1. CrPt5P (P4/mmm): r2SCAN meta-GGA largest atom-resolved magnetic moment 3.32 Bohr magnetons, volume magnetization μ0M 0.38 T, absolute spin polarisation at the Fermi level 77 %, magnetic energy difference ΔE = E_other − EFM (lowest-energy other order) 17 meV per magnetic atom
2. ZrKTe₂ (R-3m, #166): r2SCAN+rVV10 volume per atom 31.0 Å³ per atom
3. RhLaGe₂ (Cmcm, #63), (111) surface plane: r2SCAN meta-GGA surface formation energy 1.14 J m-2
4. Si–Si dimer with HO– on the left atom and –CH₃ on the right under +1.5% applied strain: VASP (PBE, half hole) Si 2p binding energy shift of the right atom 0.23 eV